{"compound": "CsK4Cl5", "space_group": "P4/nmm", "method": "r²SCAN+rVV10", "formation energy [eV per atom]": -2.27}
{"compound": "GdPt3B", "space_group": "P4mm", "method": "DFT (r2SCAN)", "formation energy [eV per atom]": -0.98}
{"compound": "Mg2Ge3O6(OH)4", "space_group": "P1", "method": "DFT (r2SCAN)", "density [g/cm³]": 4.58, "energy above competing phases [meV/atom]": 19, "cohesive energy [eV/atom]": 4.62}
{"compound": "CoMnPN3", "space_group": "Cm", "method": "hybrid DFT (HSE06)", "calculated band gap [eV]": 2.95}
{"compound": "Cs2GeSi", "space_group": "C2", "method": "DFT (r2SCAN)", "formation energy [eV per atom]": -0.23}
{"compound": "Sr2Zn2ZrN4", "space_group": "R-3m", "method": "DFT (r2SCAN)", "formation energy [eV per atom]": -0.92}
{"compound": "FrBeHBr2", "space_group": "P212121", "method": "HSE06+D3", "calculated least direct gap [eV]": 5.94, "calculated band gap with spin-orbit coupling [eV]": 5.78, "density [g/cm³]": 4.76, "energy above competing phases [meV/atom]": 34}
{"compound": "MgTeO3", "space_group": "P6322", "method": "r²SCAN+rVV10", "density [g/cm³]": 4.53, "energy above competing phases [meV/atom]": 25, "cohesive energy [eV/atom]": 4.51}
{"compound": "Ag3Ca2F13", "space_group": "P-1", "system": "no spin", "method": "DFT (r2SCAN)", "density [g/cm³]": 3.98, "cohesive energy [eV/atom]": 3.52}
{"compound": "UNi4C2", "space_group": "P21/c", "method": "DFT (r2SCAN)", "volume [Å³ per atom]": 10.6}
{"compound": "CsNbI4Cl2", "space_group": "Cm", "method": "HSEsol", "calculated least direct gap [eV]": 1.58, "density [g/cm³]": 4.20, "energy above competing phases [meV/atom]": 39}
{"compound": "La2PdH4O2", "space_group": "Cmce", "method": "DFT (r2SCAN)", "calculated least direct gap [eV]": 1.47}
{"compound": "AgRhP2S6", "space_group": "P-31c", "method": "hybrid DFT (HSE06)", "calculated least direct gap [eV]": 1.77}
{"compound": "Cu4In", "space_group": "I4/m", "method": "DFT (r2SCAN)", "density [g/cm³]": 9.18, "energy above competing phases [meV/atom]": 38, "cohesive energy [eV/atom]": 3.58, "states at Fermi level [per eV per atom]": 0.29}
{"compound": "RbPdCrF6", "space_group": "Imma", "method": "r²SCAN+U fit to orders", "magnon bandwidth by the fit to orders [meV]": 34, "Curie-Weiss temperature by the fit to orders [K]": -159, "spin-wave stiffness by the fit to orders [meV Å²]": 173}
{"compound": "Zn3MnTe4", "space_group": "P-43m", "method": "hybrid DFT (HSE06)", "calculated band gap [eV]": 2.40}
{"compound": "CuNbS3", "space_group": "Pnma", "method": "hybrid DFT (HSE06)", "calculated least direct gap [eV]": 1.00}
{"compound": "BaPa2O6", "space_group": "P-3m1", "method": "DFT (r2SCAN)", "calculated least direct gap [eV]": 3.67}
{"compound": "Sr5Co2Fe2O11", "space_group": "C2/m", "method": "r²SCAN+U", "largest atomic moment [μB]": 3.72, "magnetisation [T]": 0.00, "lead of parallel spins over the best other order [meV per magnetic atom]": -266}
{"compound": "Na2Hg2Te3", "space_group": "I213", "method": "HSE06+D3", "magnetic moment [μB per atom]": 0.00}
{"compound": "K2CrO3", "space_group": "Cmc21", "method": "r²SCAN+U", "formation energy [eV per atom]": -1.99}
{"compound": "PtThO4", "space_group": "P21212", "method": "r²SCAN+rVV10", "formation energy [eV per atom]": -2.17}
{"compound": "KNaPd", "space_group": "P63/mmc", "method": "DFT (r2SCAN)", "density [g/cm³]": 3.42, "cohesive energy [eV/atom]": 1.91, "states at Fermi level [per eV per atom]": 0.024}
{"compound": "P2ICl7", "space_group": "P21", "method": "r²SCAN+D4", "volume [Å³ per atom]": 30.1}